Calculated properties

ScHfN$_{2}$ (P4/mmm) was studied in r²SCAN, where its electron-phonon resistivity at 300 K equals 10.1 uOhm cm.
SmPd5Ag4 (P4/mmm) was studied in r²SCAN, where its electron-phonon resistivity at 300 K equals 8.5 uOhm cm.
Mg6Pd3Sn (P4/mmm) was studied in r²SCAN, where its electron-phonon resistivity at 300 K equals 9.7 uOhm cm.
Within r²SCAN, CoNi4Zn2Si8 (I-4m2) is found to have an electron-phonon resistivity at 300 K of 11.8 uOhm cm.
Within r²SCAN, Hf$_{2}$Ti$_{4}$Os$_{5}$Hg (P4/mmm) is found to have an electron-phonon resistivity at 300 K of 32.9 uOhm cm.
Ti$_{2}$NbB$_{6}$ (P6/mmm) was studied in r²SCAN, where its electron-phonon resistivity at 300 K equals 5.6 uOhm cm.
Ca$_{3}$InN (Pm$\bar{3}$m) was studied in r²SCAN, where its electron-phonon resistivity at 300 K equals 28.0 uOhm cm.
LuHf$_{3}$Be$_{4}$Ge$_{3}$Si (P$\bar{6}$m2) was studied in r²SCAN, where its electron-phonon resistivity at 300 K equals 16.0 uOhm cm.
Within r²SCAN, HfNbBi2 (P4mm) is found to have an electron-phonon resistivity at 300 K of 16.0 uOhm cm.
Dy$_{2}$RhCu (Fm$\bar{3}$m) was studied in r²SCAN, where its electron-phonon resistivity at 300 K equals 16.0 uOhm cm.
Within r²SCAN, Ni$_{9}$In$_{7}$Ga$_{2}$ (P6/mmm) is found to have an electron-phonon resistivity at 300 K of 8.0 uOhm cm.
Within GGA-PBEsol, SiB$_{4}$As$_{3}$ (I$\bar{4}$2m) is found to have an electron-phonon resistivity at 300 K of 12.5 uOhm cm.
Ti$_{3}$RuOs$_{2}$ (P$\bar{3}$m1) was studied in r²SCAN, where its electron-phonon resistivity at 300 K equals 4.6 uOhm cm.
Within GGA-PBEsol, Na2Sr2N (P-3m1) is found to have an electron-phonon resistivity at 300 K of 10.7 uOhm cm.
beta-brass (CuZn) (Pm$\bar{3}$m) was studied in r²SCAN, where its electron-phonon resistivity at 300 K equals 3.9 uOhm cm. When it is measured, the resistivity is 5 μΩ cm.
Ti$_{5}$HgB$_{8}$ (P$\bar{6}$m2) was studied in GGA-PBEsol, where its electron-phonon resistivity at 300 K equals 10.8 uOhm cm.
Within r²SCAN, SiBC$_{2}$ (P$\bar{4}$m2) is found to have an electron-phonon resistivity at 300 K of 11.6 uOhm cm.
Within r²SCAN, Ca$_{3}$MgO (Pm$\bar{3}$m) is found to have an electron-phonon resistivity at 300 K of 16.4 uOhm cm.
Within r²SCAN, Nb$_{10}$C$_{7}$ (C2/m) is found to have an electron-phonon resistivity at 300 K of 71.4 uOhm cm.
Within r²SCAN, Pr$_{2}$BC$_{2}$ (C2/m) is found to have an electron-phonon resistivity at 300 K of 25.3 uOhm cm.
V$_{5}$MoN$_{6}$ (P$\bar{6}$2m) was studied in r²SCAN, where its electron-phonon resistivity at 300 K equals 11.2 uOhm cm.
Within r²SCAN, Ti$_{2}$V$_{4}$C$_{5}$ (C2/m) is found to have an electron-phonon resistivity at 300 K of 28.0 uOhm cm.
Y2PaRu2 (C2/c) was studied in r²SCAN, where its electron-phonon resistivity at 300 K equals 330.3 uOhm cm.
Zr$_{2}$CO (C2/c) was studied in r²SCAN, where its electron-phonon resistivity at 300 K equals 24.3 uOhm cm.
ScZr$_{3}$C$_{4}$ (Pm$\bar{3}$m) was studied in GGA-PBEsol, where its electron-phonon resistivity at 300 K equals 7.3 uOhm cm.
Within r²SCAN, Y$_{2}$Sc$_{3}$Se$_{5}$ (R$\bar{3}$m) is found to have an electron-phonon resistivity at 300 K of 58.7 uOhm cm.
ordered Mg$_{0.625}$Hg$_{0.375}$ (P6$_{3}$/mcm) was studied in r²SCAN, where its electron-phonon resistivity at 300 K equals 13.8 uOhm cm.
LiCuAs (F$\bar{4}$3m) was studied in r²SCAN, where its electron-phonon resistivity at 300 K equals 10.1 uOhm cm.
NiRh$_{3}$Be$_{16}$Al$_{4}$ (P$\bar{4}$3m) was studied in r²SCAN, where its electron-phonon resistivity at 300 K equals 41.3 uOhm cm.
Ni$_{3}$Be$_{4}$Si$_{2}$ (R3m) was studied in r²SCAN, where its electron-phonon resistivity at 300 K equals 9.9 uOhm cm.
Within r²SCAN, V$_{4}$Re$_{3}$Os (Im$\bar{3}$m) is found to have an electron-phonon resistivity at 300 K of 15.8 uOhm cm.
Within r²SCAN, HfBi (P2$_{1}$3) is found to have an electron-phonon resistivity at 300 K of 26.0 uOhm cm.